Crystal & Space group & System & Functional & Result \\
\hline
CsBiTe2 & R-3m & (10-11) surface & r2SCAN+rVV10 & surface energy 0.34 J/m² \\
MnWO₃(SeO₄) & C2/m, #12 & - & r2SCAN+U+rVV10 & maximum on-site magnetic moment 4.24 μ_B; μ0M 0.00 T; magnetic energy difference ΔE = E_other − EFM (lowest-energy other order) -4 meV per magnetic atom \\
AlVO4 & I-4 & - & DFT-HSE06 & calculated smallest direct band-gap energy Eg,dir 5.19 eV \\
IrPtSnSiSb & P2₁, #4 & - & r2SCAN+rVV10 & V/N 19.2 A^3/atom \\